{"formula": "a-InGaZnO4", "case": "O atom (bonded to 3 Ga at 1.87 to 2.05 Å), defect-free, quenched sample 3", "xc": "r2SCAN with semicore states", "remark": "such values missed their lab check; a learned potential made the glass", "nuclear quadrupole coupling constant C_Q of ¹⁷O [MHz]": 4.72}